First-principles data

elementary step MoF6* + B* → MoF5* + BF* on Mo(110) by harmonic transition-state theory on optB88-vdW//rev-vdW-DF2 (remark: the same calculation in rev-vdW-DF2 missed its lab check on barriers; an adsorbed state has a lower form, perhaps behind a barrier; further bonds break past the saddle) → log10(kf/s⁻¹) at 200 °C, per site at unit coverages 4.1, log10(kf/s⁻¹) at 300 °C, per site at unit coverages 5.7, log10(kf/s⁻¹) at 400 °C, per site at unit coverages 6.9
decomposition of surface-bound CH2C(C)C(C)CHO to surface-bound CH2C(C)C(C)CO and hydrogen adatom on Ru(0001) by harmonic transition-state theory on r²SCAN+rVV10//rev-vdW-DF2 (remark: the same calculation in rev-vdW-DF2 missed its lab check on barriers) → log10 of the rate constant of the forward reaction in s⁻¹ at 200 °C 6.0, log10 of the rate constant of the forward reaction in s⁻¹ at 300 °C 7.4, log10 of the rate constant of the forward reaction in s⁻¹ at 400 °C 8.4, lg(k_rev/s⁻¹) at 300 °C, site-normalised, unit coverages 7.0
decomposition of surface-bound CCO to surface-bound C2 and oxygen adatom on Ir(111) by harmonic transition-state theory on optB88-vdW//rev-vdW-DF2 (remark: the same calculation in rev-vdW-DF2 missed its lab check on barriers) → log10 of the rate constant of the forward reaction in s⁻¹ at 200 °C -21.7, log10 of the rate constant of the forward reaction in s⁻¹ at 300 °C -15.8, log10 of the rate constant of the forward reaction in s⁻¹ at 400 °C -11.7, lg(k_rev/s⁻¹) at 300 °C, site-normalised, unit coverages -1.8